* non-crystalline Zr2Al2O7, reaction Zr-O + H2 → Zr-H + H-O of one molecule with one Zr-O bond, at one 2 Å Zr–O bond chosen for a low-energy product, with the attacked Zr bonded to 6 O and the leaving O bonded to 3 Zr at 103° and 126° to the bond, in the product: r²SCAN+rVV10 (remark: a learned potential made the glass; other bonds change too; the attacked bond doesn't fully break) Zr–O distance (attacked atom to leaving atom) 2.14 Å, interatomic distance from the attacked Zr center to the attacking H of the reacting molecule 2.01 Å, distance d(H–H) between the molecule's attacking atom and the atom being transferred 2.07 Å, interatomic distance between the departing O and the migrating H 1.01 Å